DFT results

When RuO(chd)* dissociation to RuO* + chd* on the (0001) surface of ruthenium (chd: 1,3-cyclohexadiene) is calculated with rev-vdW-DF2 (remark: the barrier may be too low, as DFT didn't follow the whole path), the Ru-C distance in the transition state (breaking bond) is 3.01 Å, the magnitude of the transition state's imaginary frequency (rigid slab) is 72 cm-1, the net Bader charge on the adsorbate in the transition state is -0.76 e and the zero-point correction to the forward barrier is -0.02 eV.
When the reaction RuCl2(CO)3* → RuCl2(CO)2* + CO* on Al-terminated RuAl(100) precovered with 13.0 H per nm² (1.07 nm² cell) is calculated with rev-vdW-DF2 (remark: the barrier may be too high, as the path starts above the reactants' lowest state; the layer rearranges into a higher form than its reference, and a lower one may exist), the Ru-C distance in the transition state (breaking bond) is 3.06 Å, the magnitude of the transition state's imaginary frequency (rigid slab) is 99 cm-1, the net Bader charge on the adsorbate in the transition state is -2.44 e and the zero-point correction to the forward barrier is -0.05 eV.